Computed values

HSE06 run on CdZnS2 in I-42d, (110) surface, 6.0 Å film finished: valence band maximum below the vacuum level = 6.6 eV
HSEsol+SOC run on (10-11) BaAl2Ti2O8 surface in No. 147, film 12.3 angstroms in thickness finished: valence band maximum below the vacuum level = 7.6 eV